Simulation summary

gas-phase reaction of Ir(hfac)(CO) with CH3CH2I to give Ir(C2H5)(hfac)I(CO), hfac: hexafluoroacetylacetonate by transition-state theory with Eckart tunneling on ωB97M-V//ωB97X-D3(BJ) (remark: this method missed its lab check on rates; overstated, as the saddle lies below the reactants; may be far slower at low pressure; backside and radical paths weren't searched) => log10 of the ratio of reaction rate to collision rate at 100 °C in the high-pressure limit 0.0, log10 of the ratio of reaction rate to collision rate at 200 °C in the high-pressure limit -0.1, log10 of the ratio of reaction rate to collision rate at 300 °C in the high-pressure limit -0.6, log10 of the ratio of reaction rate to collision rate at 400 °C in the high-pressure limit -1.4
HfO2 (Pca21), C on O's site next to Y on Hf's site, in its lowest form at each charge by DD-r2SCAN (remark: not checked against measurements) => ΔV_rel (q = -1, EF = EV) 10.8 Å^3, relaxation volume of the defect with charge -1, electron chemical potential at the CBM 9.0 Å^3, dΔE_f/dε for (001) in-plane biaxial strain (positive in tension), q = -1, εF = 0 at the VBM -106 meV/%, formation energy change per unit tensile strain under [100] uniaxial stress, q = -1, EF at the valence band maximum -70 meV/%
C-type yttria, defect pair of a substitutional F impurity at the O site and a substitutional Si impurity at the Y site, charge +2, on the Y site with 6 O at 2.25 to 2.33 Å, atom: Si with 4 O at 1.68 to 1.69 Å, part of the defect by PBEsol ΔSCF on r2SCAN geometries (remark: such values missed their lab check; the frozen core may make Si's shifts 10 to 20% too large) => Si 2p XPS chemical shift vs. Si on the Y site (q = +1) 0.22 eV
α-aluminum oxide, defect pair of a substitutional Ga impurity at the Al site and an O vacancy, overall spin moment 0 μB when the defect charge is 0, 1 μB when it is -1 by DD-r2SCAN (remark: such values missed their lab check) => free-to-bound emission linewidth at 0 K (hole capture in charge state -1) 0.70 eV
adsorbate-free Mo(110), C atom (bonded to 3 H and N; one of 8 alike) of intact adsorbed Ti(NMe2)4, adsorbed at an areal density of 0.89/nm² by r2SCAN ΔSCF on r2SCAN+rVV10 geometries (remark: not checked against measurements; the hole is probably overscreened in this small cell; a charge-transfer final state, so the main line may lie higher) => core-level C 1s binding-energy shift (relative to C bonded to 3 H and N in gaseous Ti(NMe2)4, a mean over 8 such atoms, after adding the adsorbate-free surface's work function) 0.09 eV, final-state (screening) part of the C 1s shift (relative to C bonded to 3 H and N in gaseous Ti(NMe2)4, a mean over 8 such atoms, after adding the adsorbate-free surface's work function) -1.60 eV
wurtzite ZnO:Li (4.17% of cation sites) with compensating O vacancies (2.08% of O sites), relaxed lattice parameters and positions (zero stress), one Zn46Li2O47 SQS, no configurational averaging by HSE06 on r2SCAN+rVV10 geometries (remark: this method missed its lab check) => calculated energy band gap (counting any defect levels) 2.5 eV
amorphous multicomponent oxide with In, Ga and Zn cations in a mole ratio of 1:4:1, O atom (bonded to 1 In and 2 Ga; 3.34 Å from the defect) at interstitial H (charge -1; as H on metal; nearest metals Ga at 1.5 Å, Ga at 2.6 Å, Ga at 2.6 Å, In at 2.9 Å and Zn at 3.2 Å) by HSE06 on r2SCAN geometries (remark: such values missed their lab check; a learned potential made the glass; usually not the lowest form at this charge; includes a lasting rearrangement of the glass) => nuclear quadrupole coupling constant C_Q of ¹⁷O 3.60 MHz
amorphous multicomponent oxide with In, Ga and Zn cations in a mole ratio of 5:1:3, In atom (bonded to 5 O; 3.38 Å from the defect) at interstitial H (charge -1; as H on metal; nearest metals In at 1.8 Å, In at 1.9 Å, Zn at 2.7 Å, Zn at 3.4 Å and In at 3.4 Å) by HSE06 on r2SCAN geometries (remark: such values missed their lab check, which had only other elements; a learned potential made the glass; usually not the lowest form at this charge; includes a lasting rearrangement of the glass) => QCC C_Q for In-115 190 MHz
O vacancy near the interface of HfO2/SiO2 on Si(110), 0.5 Å into the amorphous SiO2 from interface 1, the upper (110) face of Si against SiO2, total charge 0, reaction: Si-Si + H2O → Si-OH + H-Si by RPBE (remark: one path at one site in one model; more than one step, with one saddle converged; not checked against measurements) => activation barrier in the forward direction 2.91 eV, reverse barrier 3.33 eV
amorphous In-Zn mixed oxide with a molar In-to-Zn ratio of 1:5, Zn atom (bonded to 4 O; 3.15 Å from the defect) at interstitial H (charge +1; as a hydroxyl; nearest metals Zn at 2.4 Å, Zn at 2.4 Å, Zn at 2.5 Å, Zn at 2.8 Å and Zn at 2.8 Å) by r²SCAN (remark: such values missed their lab check; a learned potential made the glass) => C_Q (e²qQ/h) of ⁶⁷Zn -26.3 MHz, quadrupolar asymmetry 0.65
O/Ge(100) at a coverage of 3.1 nm⁻² (substrate initially bare with p(2×2) buckled dimers), recoil ejection of Ge from the surface, kick along the outward normal to the Ge atom, which has 1 Ge-Ge and 3 Ge-O bonds to the surface and is outermost, 1.28 nm² cell at 0 K by RPBE on r2SCAN geometries (remark: the same calculation in r2SCAN missed its lab check on differences between elements' cohesive energies) => energy required to fully detach neutral Ge without re-optimisation of any atomic positions 6.18 eV
gaseous TiPh(OMe)3⁺, doublet, cation of: trimethoxo(phenyl)titanium by ωB97X-D3(BJ) => net atomic charge of titanium in the Hirshfeld scheme 0.66 e, Hirshfeld partial charge on the phenyl group 0.49 e, Hirshfeld fragment charge of each methoxido ligand -0.06 e, Hirshfeld Nα − Nβ for the Ti atom 0.06, Hirshfeld-partitioned spin population on the C6H5 group 0.91, Hirshfeld spin population of each OMe group 0.02
the gas-phase oxygen transfer Rh(hfac)(CO)2 + N2O → RhO(hfac)(CO)2 + N2, hfac: hexafluoroacetylacetonate by transition-state theory with Eckart tunneling on r2SCAN-D4//ωB97X-D3(BJ) (remark: the same calculation in ωB97M-V missed its lab check on rates; needs a change of spin, so may be far slower; a path in another spin may be far faster; a far lower saddle may exist) => common logarithm of the limiting high-pressure second-order rate constant in cm³/(molecule·s) at 100 °C via the triplet pathway -41.5, common logarithm of the limiting high-pressure second-order rate constant in cm³/(molecule·s) at 200 °C via the triplet pathway -35.4, common logarithm of the limiting high-pressure second-order rate constant in cm³/(molecule·s) at 300 °C via the triplet pathway -31.4, common logarithm of the limiting high-pressure second-order rate constant in cm³/(molecule·s) at 400 °C via the triplet pathway -28.6
free-standing rutile (P42/mnm) GeO2(101) slab with 6 cation layers, (2×1) cell, 5 HF(ads)/46 Å² on each side by r2SCAN+rVV10 (remark: not checked against measurements; some molecules are loosely bound and turn easily; sensitive to the arrangement of H) => vertical distance from cation layer 1 to cation layer 2, counted from the face where the vacuum level is higher 2.412 Å, vertical distance from cation layer 2 to cation layer 3, counted from the face where the vacuum level is higher 2.407 Å, vertical distance from cation layer 3 to cation layer 4, counted from the face where the vacuum level is higher 2.408 Å, vertical distance from cation layer 4 to cation layer 5, counted from the face where the vacuum level is higher 2.407 Å, vertical distance from cation layer 5 to cation layer 6, counted from the face where the vacuum level is higher 2.411 Å
an N dangling bond (backed by two Si) with added F near the interface of Si3N4 on the polar faces of Al0.25Ga0.75N, 1.8 Å into the amorphous Si3N4 from interface 2, the N face, (000-1), of Al0.25Ga0.75N against Si3N4 by TASK (remark: one site in one model; one charge is only metastable; a lower structure may be missing; the passivant doesn't stay bonded at the defect; the defect moves or rebonds away from this site; a nearby site is lower; a lower state of another sort isn't counted; the same calculation in HSE06 missed its lab check) => Et − Ev (-1/-2), Al0.25Ga0.75N -1.36 eV
CH3OH* dissociation to CH3O* + H* on PF3/Ir(111) with 2.9 PF3 species/nm², 1.03 nm² of surface per periodic cell by r2SCAN+rVV10//rev-vdW-DF2 (remark: the same calculation in rev-vdW-DF2 missed its lab check on clean surfaces' barriers) => reaction barrier measured from the adsorbed reactant 0.80 eV, activation barrier for the back reaction starting from separately adsorbed products 0.63 eV, ΔΔE_TS (covered − clean, each vs. gas phase) 0.01 eV
cubic ruthenium aluminide (Pm-3m), atomic Cl_ads on the (110) face, unreconstructed vicinal (5 4 -1) surface, steps along [1-11], 10.9 Å terraces, one Cl per 10.3 Å of step, Cl at the step bonded to 1 step-edge Al, 1 step-edge Ru and 1 terrace Ru by GGA-PBEsol (remark: not checked against measurements; on a coarse k-mesh; may be a saddle) => relative energy (lowest-energy step site set to zero) 0.14 eV
α-cristobalite SiO2(101) with 4.9 single silanols per nm², reaction O-VCl3* + NH3 → O-VCl2(NH2)* + HCl (co-reactant's ligand exchange; following O-H* + VCl4 → O-VCl3* + HCl; the grafted V is bonded to one O and one OH of the surface), 1.63 nm² cell by transition-state theory on HSE06-D3(BJ)//r2SCAN+rVV10 (remark: r2SCAN+rVV10 missed its lab check on barriers; a lower path may exist; the products lie above the transition state) => log10(rate/s⁻¹) per free site from the gas at 1 Torr, 400 °C -0.4, log10[k(100 °C)/s⁻¹], starting from the adsorbed state -9.0, log10[k(200 °C)/s⁻¹], starting from the adsorbed state -4.5, log10[k(300 °C)/s⁻¹], starting from the adsorbed state -1.6, log10[k(400 °C)/s⁻¹], starting from the adsorbed state 0.4
hexagonal cobalt (P63/mmc), [0001]-oriented step edge on the (10-10) face, (3-1-20) vicinal slab, no reconstruction, step height 1 layer, terrace width 6.1 Å, short first interlayer spacing on the terrace, lowest-energy step-edge termination (PBEsol), minimum coordination number 7 at Co by GGA-PBEsol => relaxation-induced lowering of the step energy E_step per repeat unit along the edge 53 meV, number of missing neighbors within 2.92 Å per step period, in excess of those of the terraces 3, step-edge repeat length 3.96 Å, ledge height 2.13 Å
amorphous Ga-Zn oxide (Ga:Zn = 5:1), Ga atom (bonded to 5 O; 3.70 Å from the defect) at interstitial H (charge +1; as a hydroxyl; nearest metals Ga at 2.4 Å, Ga at 2.5 Å, Ga at 2.7 Å, Ga at 3.1 Å and Ga at 3.4 Å) by r²SCAN (remark: not checked against measurements; a learned potential made the glass; includes a lasting rearrangement of the glass; without the cell's charged background, about 0.2 eV higher per unit of positive charge; with the core hole its sign may differ) => initial-state ΔBE(Ga 1s) vs. the Ga mean in the defect-free film 0.12 eV, initial-state contribution to the Ga 1s binding energy shift, referenced to the same atom with no defect present 0.00 eV
initially bare Si(111), with adatoms and rest atoms (2×2), after adsorbing 5.2 Cl per nm², 1.53 nm² cell by RPBE//r2SCAN+rVV10 (remark: a rebuilt layer, which a real surface needn't reach; r2SCAN+rVV10 missed its lab check on level shifts) => shift of the vacuum level from the unmodified surface, relative to the potential deep in the slab 0.65 eV
Ge-Si bond-breaking step in wet etching of SiGe (modeled by the GeH2(SiH3)-SiH3 cluster) by liquid water, direct pathway with no adduct intermediate, in pure water, 4 extra water molecules treated explicitly by ωB97M-V/SMD//B3LYP-D4 (remark: this method missed its lab check) => Eel(reactant complex) − Eel(separated reactants) -22.8 kJ mol⁻¹, electronic energy of the intermediate (bond cleaved, new group on the center) relative to the separated reactants 139.1 kJ mol⁻¹, electronic energy ΔEel of the second TS (H transfer with rupture of the Ge–O bond) referenced to the infinitely separated reactants 145.0 kJ mol⁻¹, electronic energy of the exit-channel complex relative to the separated-reactant asymptote -9.9 kJ mol⁻¹
C (Fd-3m), O on C's site next to Sn on C's site, charge +1, spin 1/2, about Cs symmetry, nucleus: C with 3 C at 1.49 to 1.51 Å, with the most spin by HSE => ¹³C isotropic hyperfine parameter a_iso 128 MHz, dipolar part of the ¹³C hyperfine interaction, (A∥ − A_iso)/2 73.1 MHz, net unpaired spin inside the atomic Voronoi polyhedron 0.631 electrons, site-projected net spin of s character (PAW sphere) 0.031 electrons, PAW-sphere p spin population of the atom 0.399 electrons
β-Si3N4(0001) with 6.0 NH2 and 6.0 NH per nm², surface N atom (bonded to 2 H and Si, and to Hf of the adsorbate; donating an H bond to N; 0.1 Å below the adsorbate-free surface's top heavy atom; one of 3 alike) beside the adsorbed product of the step Hf-N-H* + Si2Cl6 → Hf-N-Si(SiCl3)Cl2* + HCl (earlier: HfCl4 binds at N-H and loses Cl as HCl, then NH3 replaces the grafted group's Cl with NH2, releasing HCl (three times); SiCl3 = trichlorosilyl), coverage 0.67 per nm² by r2SCAN ΔSCF on r2SCAN+rVV10 geometries (remark: its lab check passed, but had no case like this; the product may have lower forms) => N 1s core ionization energy (relative to the vacuum level of the surface with no adsorbate, calibrated using one experimental peak) 402.42 eV, N 1s chemical shift referenced to the substrate's own N 1s line 2.00 eV, initial-state N 1s chemical shift referenced to the substrate signal 1.38 eV, ΔBE_final(N 1s) vs. substrate peak 0.62 eV
amorphous Ga-Zn mixed oxide with a molar Ga-to-Zn ratio of 2:1, Zn atom (bonded to 4 O; 3.41 Å from the defect) at an O vacancy with one H 3.0 Å away (charge -1; as H on metal; the missing O was bonded to 2 Ga and 2 Zn; the metals nearest to the vacant site are Ga at 1.1 Å, Ga at 1.7 Å, Zn at 2.5 Å, Ga at 3.2 Å and Zn at 3.4 Å) by LAK on r2SCAN geometries (remark: such values missed their lab check; a learned potential made the glass; metals trap two of the electrons; includes a lasting rearrangement of the glass) => C_Q (e²qQ/h) of ⁶⁷Zn -30.2 MHz
a free-standing (101) film of 6 cation layers cut from anatase (I41/amd) TiO2, 2×1 cell, bare, doped with 2 In for Ti and 1 O vacancy per 39 Å² cell, dopants in the second cation layer by r2SCAN+rVV10 (remark: not checked against measurements) => effective coordination number averaged over In sites 5.4, average nearest-neighbor bond length of In 2.103 Å, average Bader charge on the indium atoms 1.99 e, min. In–In pair distance 3.10 Å, d_min(In–V_O) 1.81 Å, average change in host bond vectors far from the dopant sites 0.03 Å
a-SiO2-coated a-InGaZnO4, O atom (bonded to 2 Ga at 1.81 to 1.85 Å and 2 Zn at 2.18 to 2.27 Å; 3.3 Å from the defect's centre; 3.5 Å into the amorphous InGaZnO4 from the interface) at an O vacancy with added Cl (charge +1; 2.5 Å into the amorphous InGaZnO4 from the interface) in a stack by HSE (remark: one small model of the interface; includes a wider rearrangement of the stack) => oxygen partial atomic charge (IAO scheme, ground state) -0.92 e
Ru(0001)-p(2×2)-O (θ = 1/4, hcp sites), C atom (bonded to 2 H, N and C; C-N 1.46 Å, C-C 1.53 Å; one of 3 alike) of intact adsorbed Hf(NEtMe)4, adsorbed at an areal density of 0.57/nm² by r2SCAN on r2SCAN+rVV10 geometries => C Bader charge (ground state) 0.41 e, max–min spread in initial-state C 1s chemical shifts among like atoms 0.10 eV
amorphous In-Ga mixed oxide with a molar In-to-Ga ratio of 2:1, O atom (bonded to 2 In and 1 Ga; 3.69 Å from the defect) at interstitial H (charge -1; as a hydroxyl; nearest metals Ga at 2.5 Å, In at 2.7 Å, In at 2.8 Å, In at 3.0 Å and In at 3.1 Å) by r²SCAN (remark: such values missed their lab check; a learned potential made the glass; it may ionize in a larger cell; metals trap two of the electrons, and in HSE06 such forms are almost never as stable as charge +1; includes a lasting rearrangement of the glass) => nuclear quadrupole coupling constant C_Q of ¹⁷O 4.21 MHz, quadrupolar asymmetry 0.41
defect complex of an oxygen vacancy and an added sulfur atom near the a-HfO2/a-SiO2 heterointerface, within non-crystalline HfO2, 1.2 Å from interface no. 1 by HISS (remark: one site in one model; the defect moves or rebonds away from this site; includes a wider rearrangement of the stack; the same calculation in HSE06 missed its lab check) => (+4/0) charge transition level above the VBM of amorphous HfO2 2.63 eV
amorphous In-Zn mixed oxide with a molar In-to-Zn ratio of 1:2, hydroxyl's H at interstitial H (charge +1) by r²SCAN (remark: such values missed their lab check, which had only other elements; a learned potential made the glass; some sites aren't minima in HSE06; some sites include a lasting rearrangement of the glass) => mean magnitude of the ²H quadrupolar coupling constant C_Q over 27 sites 0.227 MHz, ²H quadrupole coupling e²qQ/h (C_Q), smallest magnitude among 27 sites 0.092 MHz, max abs(C_Q) for ²H over 27 sites 0.301 MHz, 1σ dispersion in the magnitude of C_Q (e²qQ/h) for ²H over 27 sites 0.063 MHz, ²H NQCC magnitude abs(C_Q), averaged over the 3 sites where its O is bonded to 2 In 0.224 MHz, absolute ²H quadrupole coupling constant C_Q, averaged over the 6 sites where the attached O is coordinated by 2 In and 1 Zn 0.220 MHz
phosphorus in fcc copper at the (111)/(-1-15)[1-10] asymmetric tilt boundary (Σ = 9), solute coverage of one atom per 1.00 nm² by r²SCAN (remark: only its sign was checked against measurements) => Rice-Wang change in cleavage work per impurity atom (negative when embrittling), impurity at its minimum-energy site on either cleaved surface -0.77 eV, W_sep(segregated) − W_sep(clean), solute at the lowest-energy site on either fracture surface -0.12 J m⁻²